First-principles data

We ran DFT-r2SCAN on the (10-11) surface of Pt2B [P63/mmc] (4.9 Å film) and found that its surface energy is 1.08 J/m².
We ran DFT-r2SCAN on the Cu5Co2 (100) surface [C2/m] (8.2 Å thick film) and found that its work function is 4.62 eV.
When a V(Si) (q = 0) center in GeSi4C4Sn [I-4] (40-atom supercell) is calculated with HISS, the theoretical widest gap near the Fermi level is 1.426 eV and the theoretical gap between filled and empty levels is 1.426 eV.
We ran r2SCAN+D4 on the monoclinic BiBa2SbO6 (010) surface (6.0 Å thick film) and found that its ionization energy is 5.32 eV.
We ran DFT-HSE06 on a V(N) (q = 0) center (site 2 of 4) in ordered In0.5Al0.5N [Pmn21] (32-atom supercell) (remark: doubtful) and found that its theoretical widest gap near the Fermi level is 1.907 eV, its net spin moment of the cell is 0.500 μB and its largest spin moment on one atom is 0.087 μB. Experiment gives In0.5Al0.5N (alloy, wurtzite, P63mc) an optical gap of 2.56 eV (film, sputtered on sapphire, degenerate n-type 10^20-10^21 cm-3, Burstein-Moss shifted).
When BiSe2 [C2/m] is calculated with HSE06+D3, the theoretical band gap is 1.33 eV.
When the Y3Se2 (11-20) surface [R-3c] (13.7 Å thick film) is calculated with DFT-PBEsol, the surface energy is 0.96 J/m².
When InAl3Ga2N6 [P1] is calculated with GW (G0W0@HSE06), the theoretical band gap is 3.98 eV.
When a Si(Ga) center (next to 4 Co and 4 Fe) in Ga4Co3Fe [P4/mmm] (1-in-16 replacement) is calculated with PET-OMat-S (machine-learned potential), the substitution energy is -0.67 eV.
When the Ir2CaO6 (10-11) surface [P-31m] (13.2 Å thick film) is calculated with MVS, the density of states within about 0.2 eV of the Fermi level is 0.361 states/eV per atom, the spin polarisation near the Fermi level is 4.44 % and the largest spin moment on one atom is 1.080 μB.
We ran AM05 on a neutral K vacancy in KNaMg2Bi2 [P4mm] (24-atom cell, from the pure elements) (remark: doubtful: it includes the strain energy of another functional's geometry) and found that its formation energy is 1.61 eV.
We ran DFT (LDA) on a nanosheet of ordered ZrS1.5Se0.5 [Pmn21] (1L nanosheet) and found that its electron affinity is 5.53 eV.